DFT results

Crystal	Case	Method	Remark	Result
slab model of the tetragonal Hf0.5Zr0.5O2 (001) surface (P42/nmc, free-standing, 8 cation layers)	indexed with a = 3.6 Å, b = 3.6 Å, c = 5.2 Å, Hf and Zr on alternating planes, each surface with 2 × (2 F in place of one O) per 26 Å²	r2SCAN+rVV10	not checked against measurements; it may have no barrier to the lower form; only metastable	vertical distance from cation layer 1 to cation layer 2, counted from the face where the vacuum level is higher 2.787 angstrom; vertical distance from cation layer 2 to cation layer 3, counted from the face where the vacuum level is higher 2.566 angstrom; vertical distance from cation layer 3 to cation layer 4, counted from the face where the vacuum level is higher 2.577 angstrom; vertical distance from cation layer 4 to cation layer 5, counted from the face where the vacuum level is higher 2.580 angstrom; vertical distance from cation layer 5 to cation layer 6, counted from the face where the vacuum level is higher 2.576 angstrom; vertical distance from cation layer 6 to cation layer 7, counted from the face where the vacuum level is higher 2.563 angstrom
slab model of the antipolar orthorhombic Pbca ZrO2 (210) surface (free-standing, 12 cation layers)	bare slab, Miller indices for a 10.1 × 5.3 × 5.1 Å cell	r2SCAN+rVV10	not checked against measurements	separation of cation layers 1 and 2 (layer 1 outermost, mean of the two faces) 1.296 angstrom; separation of cation layers 2 and 3 (layer 1 outermost, mean of the two faces) 2.236 angstrom; separation of cation layers 3 and 4 (layer 1 outermost, mean of the two faces) 1.498 angstrom; separation of cation layers 4 and 5 (layer 1 outermost, mean of the two faces) 2.100 angstrom; separation of cation layers 5 and 6 (layer 1 outermost, mean of the two faces) 1.555 angstrom; separation of cation layers 6 and 7 (layer 1 outermost, mean of the two faces) 2.079 angstrom
a free-standing (01-11) film of 6 cation layers cut from hexagonal (P-3m1) La2O3	indexed on a 3.9 × 3.9 × 6.1 Å cell, 2×1 cell, with 1 × (O replaced by 2 Cl) on each face per 55 Å² cell	r2SCAN+rVV10	not checked against measurements	separation of cation layers 1 and 2 (layer 1 outermost, mean of the two faces) 2.949 angstrom; separation of cation layers 2 and 3 (layer 1 outermost, mean of the two faces) 3.032 angstrom; separation of cation layers 3 and 4 (layer 1 outermost, mean of the two faces) 2.951 angstrom
free-standing GeO2 in the rutile structure (P42/mnm, (101) slab, thickness = 6 cation layers)	2×1 slab model with a 46 Å² cross section, 5 HF added to each of its two faces	r2SCAN+rVV10	not checked against measurements; some molecules are loosely bound and turn easily; sensitive to the arrangement of H	vertical distance from cation layer 1 to cation layer 2, counted from the face where the vacuum level is higher 2.412 angstrom; vertical distance from cation layer 2 to cation layer 3, counted from the face where the vacuum level is higher 2.407 angstrom; vertical distance from cation layer 3 to cation layer 4, counted from the face where the vacuum level is higher 2.408 angstrom; vertical distance from cation layer 4 to cation layer 5, counted from the face where the vacuum level is higher 2.407 angstrom; vertical distance from cation layer 5 to cation layer 6, counted from the face where the vacuum level is higher 2.411 angstrom
slab model of the orthorhombic Pca21 HfO2 (011) surface (free-standing, 8 cation layers)	bulk polarization along c, pristine surfaces	r2SCAN+rVV10	not checked against measurements; it may have no barrier to the lower form; only metastable	interplanar spacing of cation planes 1 and 2, indexed from the surface the polarization points toward 1.337 angstrom; interplanar spacing of cation planes 2 and 3, indexed from the surface the polarization points toward 2.024 angstrom; interplanar spacing of cation planes 3 and 4, indexed from the surface the polarization points toward 1.702 angstrom; interplanar spacing of cation planes 4 and 5, indexed from the surface the polarization points toward 2.039 angstrom; interplanar spacing of cation planes 5 and 6, indexed from the surface the polarization points toward 1.480 angstrom; interplanar spacing of cation planes 6 and 7, indexed from the surface the polarization points toward 2.045 angstrom